Calculated properties

TiVF₆ (P312) by r²SCAN+U → formation energy per atom -3.43 eV per atom
CoAlO₃ (R32) by r2SCAN meta-GGA → volume per atom 8.5 Å3/atom
TaMoTe₂Se₂ (P-3m1) by r²SCAN+rVV10 → mass density 8.00 g/cc, cohesive energy 4.75 eV per atom, total DOS at the Fermi energy 0.325 per eV per atom
LiPO₃ (lithium metaphosphate) (C222₁) by r²SCAN0 → theoretical minimum direct band gap 9.19 eV, mass density 2.43 g/cc, E_compound − E_competing phases 35 meV per atom [lab value: LiPO3 (monoclinic, P2/c): density 2.461 g/cm³]